Calculated properties

In2AlNSb2 in P3m1 / optB86b-vdW (remark: doubtful: it includes the strain energy of another functional's geometry) / formation energy from the elements: 0.1 eV per atom
AuLuSSrTe₂ in Cmcm / PET-OMAD-S+D3(BJ) (machine-learned potential) / formation energy from the elements: -1.2 eV per atom
K2FBr in R-3m / DFT (LDA) (remark: doubtful: it includes the strain energy of another functional's geometry) / formation energy from the elements: -2.4 eV per atom
VZrCrRu in P4mm / rev-vdW-DF2 (remark: doubtful: it includes the strain energy of another functional's geometry) / formation energy from the elements: -0.1 eV per atom
Cu₂Sn₃ in P3̄m1 / r2SCAN+SOC / formation energy from the elements: 0.2 eV per atom
MgScSe₂ in R3̄m / DFT-PBEsol / formation energy from the elements: -1.4 eV per atom
HfMg₃Pd₃Ti₂Zr₃ in Cmm2 / PET-OMat-S (machine-learned potential) / formation energy from the elements: -0.4 eV per atom
K2CdGeO4 in I-4 / vdW-DF-C09 / formation energy from the elements: -1.7 eV per atom